First-principles data

crystal	symmetry	case	functional	remark	ΔEf [eV per atom]	experiment
trigonal AsGeMgN	P3m1, no. 156	-	PBEsol	-	-0.36	-
SnPbTe2	R-3m	-	PBEsol	-	-0.33	-
rhombohedral C3Hf2NZr2	R-3m, no. 166	-	PBEsol	-	-1.26	-
B2 W0.5Mo0.5	-	-	SevenNet-0 (machine-learned potential)	-	-0.03	-
Sr2MgGe2O7	P-421m	-	LAK	doubtful: it includes the strain energy of another functional's geometry	-2.71	-
trigonal PtSSe	P3m1, no. 156	ordered, space group P3m1, 12% unlike pairs	PBE+D3(BJ)	-	-0.38	-
tetragonal C2Ge3Pb5	I-4m2, no. 119	-	PBEsol	-	0.87	-
Se2Ta	-	2D form	AM05	-	-0.79	-
orthorhombic Fe3NiPdPt	Pmm2, no. 25	-	PET-OMat-S (machine-learned potential)	-	-0.11	-
orthorhombic HfN4Nb2V	Pmm2, no. 25	-	optB88-vdW	doubtful: it includes the strain energy of another functional's geometry	-1.41	-
Cs2CdS2O6	R-3m	-	revPBE	doubtful: it relaxed to a cell whose proportions differ from the given one's by over 8%	-1.39	-
rhombohedral ordered Al0.6Ga0.4P0.6Sb0.4	R3m, no. 160	-	SevenNet-l3i5 (machine-learned potential)	-	-0.33	-
Ruddlesden-Popper O4Sr2Zr	I4/mmm, no. 139	-	PBEsol	-	-3.21	-
Co3NiIn2	Amm2	-	PBEsol	-	0.14	-
orthorhombic ordered W0.75Mo0.25S2	Pmm2, no. 25	-	PBE	doubtful: it includes the strain energy of another functional's geometry	-0.90	-
chalcopyrite CuGaTe2	I-42d	-	PBEsol+D3(BJ)	doubtful: it includes the strain energy of another functional's geometry	-0.17	formation enthalpy -168.2 kJ/mol
rhombohedral ClNa2PRb2	R-3m, no. 166	-	PET-OMat-S (machine-learned potential)	-	-0.67	-
rhombohedral ordered CsCl0.5I0.5	R-3m, no. 166	-	RPBE	-	-1.79	-
orthorhombic ordered Ta0.25Nb0.75C	Pmm2, no. 25	-	PBE	-	-0.47	-
Cs2Pb2Cl3I3	P-4m2	-	PET-OMAD-S (machine-learned potential)	-	-1.29	-
SnSi11	Cm	-	r2SCAN	doubtful: it includes the strain energy of another functional's geometry	0.05	-
chalcopyrite AgGaS2	-	-	r2SCAN	-	-0.64	formation enthalpy -302.8 kJ/mol, or -0.7846 eV/atom (298 K, EMF)
orthorhombic CGe2Si2Sn	Imm2, no. 44	-	PBE	-	0.43	-
InGa3Te4	P3m1	-	PBE+D3(BJ)	-	-0.28	-